AlRuTi4N2 (P-6m2, No. 187), antimony-on-ruthenium substitution (Sb_Ru), sublattice concentration 1/4 by r²SCAN+SOC → density of states within about 0.4 eV of the Fermi level 0.491 states/eV per atom
ordered AgZn2Al0.5Ga0.5Se4 (Amm2, No. 38) by r²SCAN+D3(BJ) → hole mass (harmonic mean over directions) 0.345 m_e
NiPo (P63/mmc), neutral Po interstitial, 32-atom cell, Ni-rich by LDA (remark: doubtful: it includes the strain energy of another functional's geometry) → defect formation energy 4.99 eV
TlSbO4 (Cmmm, No. 65) by PBEsol (remark: without LO-TO splitting) → top optical phonon 687 cm⁻¹
TiNb7 (I4/mmm) by HSEsol → calculated band gap 0.00 eV [experiment: Nb0.875Ti0.125 (alloy, Im-3m): band gap = 0 eV (a metal, no gap)]
LaTiO3 (P-1), neutral La interstitial, 30-atom cell by HISS+SOC → density of states within about 0.4 eV of the Fermi level 0.141 states/eV per atom
RuKO3 (R-3m, No. 166), iron-on-ruthenium substitution (Fe_Ru), sublattice concentration 1/8 by r2SCAN → lattice constant a 5.319 Å, lattice constant c 17.17 Å, mean distance from the doped site to its 6 nearest neighbours 1.880 Å, change in volume per atom -1.131 %
Sc2YN3 (P4/nmm, No. 129) by HSE06 → calculated band gap 0.98 eV
Ba2NiSbO6 (I4/mmm), Rb substituting for Ba, 1 in 6 by PBEsol+DMFT → largest lasting moment of a d shell in the paramagnet 0.448 μB, largest instantaneous moment of a d shell 1.328 μB
HfSiC2 (Pmc2_1, No. 26), (010) surface, film thickness 12.4 Å by revTPSS → ionization potential 3.58 eV
ordered In0.25Al0.75As0.75Sb0.25 (Cm, No. 8), (010) surface, film thickness 6.3 Å by PBEsol → calculated smallest direct gap 0.307 eV
InScTe3 (Cmc2_1, No. 36), isolated sheet, 2-layer by rVV10 → mean electron mass 0.28 electron masses
Sn7Ir5 (I4mm, No. 107), indium-on-tin substitution (In_Sn) (site 1 of 3), sublattice concentration 1/21 by r2SCAN → lattice constant a 8.568 Å, lattice constant c 6.518 Å, mean distance from the doped site to its 5 nearest neighbours 2.782 Å, change in volume per atom 0.004 %
Si4GeSn3 (P3m1) by rMS-RPBEl → density of states within about 0.4 eV of the Fermi level 0.032 states/eV per atom
Ni2LaMgSi2 (C2/m, No. 12), iron-on-nickel substitution (Fe_Ni), sublattice concentration 1/8 by r2SCAN → density of states within about 0.4 eV of the Fermi level 0.554 states/eV per atom, spin polarisation near the Fermi level 2.85 %, net spin moment of the cell 1.859 μB, largest spin moment on one atom 2.184 μB
NiPdRu2Ge4 (Pm, No. 6) by r2SCAN → lattice constant a 5.669 Å, lattice constant b 3.207 Å, lattice constant c 6.508 Å, density 9.232 g/cm³, mean distance to the nearest neighbour 2.443 Å, mean distance from Ge to its 6 nearest neighbours 2.510 Å
Cu2AgY5 (I4/mcm, No. 140) by r2SCAN → density of states within about 0.4 eV of the Fermi level 1.105 states/eV per atom
Mn4NbP2 (P4_2/mnm, No. 136) by PBEsol → lattice constant a 6.690 Å, lattice constant c 3.604 Å, density 7.714 g/cm³, mean distance to the nearest neighbour 2.259 Å, shortest distance between two atoms 2.188 Å
AlZn2PdPt2Ti3 (Amm2, No. 38) by PBEsol → energy of formation -0.74 eV per atom
Ga6Pd4Ca (P-6m2, No. 187) by HSE06 → volume 17.2 Å³ per atom
MoTaGe2Si2 (Amm2, No. 38) by r2SCAN → calculated band gap 0.00 eV
Sc3GaO (P63/mmc), (10-10) surface, 15.8 Å film by HSE06 → work function 3.96 eV
ordered In0.625Ga0.375Te (I4/mmm, No. 139), neutral antisite indium on the tellurium sublattice (In_Te) (next to 1 Ga and 5 In), simulation box of 32 atoms by PBEsol → density of states within about 0.4 eV of the Fermi level 0.400 states/eV per atom
Co6PdMn (P-6m2, No. 187) by OFR2 → net moment 1.74 μB per atom
TiAl3 (I4/mmm), Ta substituting for Al (site 5 of 5), 4.17% Ta by OFR2 → density of states within about 0.4 eV of the Fermi level 0.415 states/eV per atom
HgRbCsTe (F-43m, No. 216), neutral antisite cesium on the rubidium sublattice (Cs_Rb), 32 atoms per supercell, pure elements as reference by PBEsol+D3(BJ) (remark: doubtful: it includes the strain energy of another functional's geometry) → defect formation energy -0.20 eV
ordered MgSe0.5Te0.5 (R3m, No. 160), (11-20) surface, film thickness 10.9 Å by HSE06 → surface energy 0.37 J/m²
InNi8Sc3 (R3m, No. 160) by r2SCAN → lattice constant a 4.837 Å, lattice constant c 23.75 Å
SnCl2 (C2/m, No. 12), isolated sheet, 1-layer-thick film by r²SCAN+rVV10 → mean distance to the nearest neighbour 2.716 Å, height between the outermost atoms 3.318 Å, lattice constant a 4.158 Å, lattice constant b 22.70 Å
CoNbP (Pnma, No. 62), (010) surface, film thickness 7.1 Å by mBEEF (remark: doubtful: it includes the strain energy of another functional's geometry) → surface energy 2.54 J/m²
Al5Co4Ir (Cmmm, No. 65), (010) surface, film thickness 10.1 Å by r²SCAN+rVV10 → work function 5.00 eV
KRuTeO6 (P312) by r2SCAN (remark: not the ground state) → largest spin moment on one atom 1.740 μB